Calculated properties

PBEsol gives FeTa2O6 (C2/m) a Debye temperature (elastic) of 374.6 K.
PET-OMAD-S (machine-learned potential) gives Lu4Te2SeS (P2/m) a Debye temperature (elastic) of 194.9 K.